{"compound": "AlZn", "space_group": "Cm", "system": "on the lattice of AlCu", "method": "DFT (r2SCAN)", "density of states within about 0.2 eV of the Fermi energy [states/eV per atom]": 0.316, "free-carrier plasma energy averaged over all directions [eV]": 11.23, "direction-averaged resistivity scaling figure of merit (ρ0λ) [10⁻¹⁶ Ω m²]": 5.588}